Computed values

orthorhombic In3GaN2As2 (Amm2, No. 38), neutral nitrogen on the arsenic site (NAs), 32-atom host supercell
functional: PBEsol
electronic density of states near the Fermi level (within about 0.4 eV): 0.165 states/eV per atom

orthorhombic Fe3Pt4Ni (Pmma, No. 51), substitutional copper impurity at the iron site (CuFe) (site 2 of 3), 1/12 substitution
functional: BLYP
remark: doubtful: the cells may differ in a second way, such as a distortion that only some of them made, so their differences needn't come from the stated change
electronic density of states near the Fermi level (within about 0.4 eV): 0.864 states/eV per atom

orthorhombic CaAu2 (Imma, No. 74), neutral interstitial gold (Au_i), 24-atom host supercell
functional: PBEsol
electronic density of states near the Fermi level (within about 0.4 eV): 0.325 states/eV per atom

YScInAl (F-43m)
functional: TASK
electronic density of states near the Fermi level (within about 0.4 eV): 0.427 states/eV per atom

Au8Ag3Al2 (Cmmm), Ge substituting for Al, 1 in 4
functional: r2SCAN
electronic density of states near the Fermi level (within about 0.4 eV): 0.303 states/eV per atom

orthorhombic vanadium monoboride (Pnma, No. 62)
functional: PBEsol
electronic density of states near the Fermi level (within about 0.4 eV): 0.299 states/eV per atom
Voigt–Reuss–Hill shear modulus: 249.1 GPa
modulus of elasticity (Hill average): 580.5 GPa
Poisson's ratio (Voigt–Reuss–Hill average): 0.165
aggregate compressional wave velocity VP: 10.37 km s⁻¹
polycrystalline transverse sound velocity: 6.568 km s⁻¹

hexagonal Zr2AgZn6 (P6/mmm, No. 191), neutral zirconium on the zinc site (ZrZn), 27-atom host supercell
functional: optB88-vdW
electronic density of states near the Fermi level (within about 0.4 eV): 0.550 states/eV per atom

hexagonal BaAuP (P63/mmc, No. 194), substitutional tin impurity at the phosphorus site (SnP), x_Sn = 5.56%
functional: r2SCAN+SOC
electronic density of states near the Fermi level (within about 0.4 eV): 0.145 states/eV per atom

hexagonal Hf4InC2As (P-6m2, No. 187)
functional: HISS
electronic density of states near the Fermi level (within about 0.4 eV): 0.297 states/eV per atom

orthorhombic TiRhAs (Pnma, No. 62), substitutional zirconium impurity at the titanium site (ZrTi), x_Zr = 25%
functional: r2SCAN
remark: doubtful: the average over energy may be far from the value at the Fermi level itself, and can even change the other way
electronic density of states near the Fermi level (within about 0.4 eV): 0.380 states/eV per atom

Sc6GeTe5 (C2/m)
functional: SOGGA
electronic density of states near the Fermi level (within about 0.4 eV): 0.568 states/eV per atom

rhombohedral Sc4Ir2PdZn (R-3m, No. 166), substitutional gallium impurity at the zinc site (GaZn), 1/4 substitution
functional: r2SCAN+SOC
electronic density of states near the Fermi level (within about 0.4 eV): 0.505 states/eV per atom